First-principles data

* Nb$_2$NiSi$_2$ (Immm): r2SCAN σ$_{abs}$/V for a small spherical nanoparticle in water at λ = 400–700 nm 13 μm²/μm³, σ$_{abs}$/V for a small spherical nanoparticle in water at λ = 700–1350 nm 4.7 μm²/μm³
* Nb$_2$Pd (Fmmm): r2SCAN σ$_{abs}$/V for a small spherical nanoparticle in water at λ = 400–700 nm 12 μm²/μm³, σ$_{abs}$/V for a small spherical nanoparticle in water at λ = 700–1350 nm 3.2 μm²/μm³
* Y$_3$Au$_7$Si$_4$ (C2/m): r2SCAN σ$_{abs}$/V for a small spherical nanoparticle in water at λ = 400–700 nm 14 μm²/μm³, σ$_{abs}$/V for a small spherical nanoparticle in water at λ = 700–1350 nm 5.0 μm²/μm³
* Ca$_2$Ni$_2$Sn$_3$ (C2/m): r2SCAN σ$_{abs}$/V for a small spherical nanoparticle in water at λ = 400–700 nm 18 μm²/μm³, σ$_{abs}$/V for a small spherical nanoparticle in water at λ = 700–1350 nm 6.5 μm²/μm³
* ZrNi4Zn8 (I4/mmm): r2SCAN σ$_{abs}$/V for a small spherical nanoparticle in water at λ = 400–700 nm 17 μm²/μm³, σ$_{abs}$/V for a small spherical nanoparticle in water at λ = 700–1350 nm 5.1 μm²/μm³
* Zr$_5$Ga$_2$Sb$_2$ (Cmce): r2SCAN σ$_{abs}$/V for a small spherical nanoparticle in water at λ = 400–700 nm 15 μm²/μm³, σ$_{abs}$/V for a small spherical nanoparticle in water at λ = 700–1350 nm 6.0 μm²/μm³
* Nb$_2$PdGa$_3$ (P6$_3$/mmc): r2SCAN σ$_{abs}$/V for a small spherical nanoparticle in water at λ = 400–700 nm 13 μm²/μm³, σ$_{abs}$/V for a small spherical nanoparticle in water at λ = 700–1350 nm 4.5 μm²/μm³
* Ca$_4$Ag$_3$Sn (R$\bar{3}$m): r2SCAN σ$_{abs}$/V for a small spherical nanoparticle in water at λ = 400–700 nm 33 μm²/μm³, σ$_{abs}$/V for a small spherical nanoparticle in water at λ = 700–1350 nm 4.7 μm²/μm³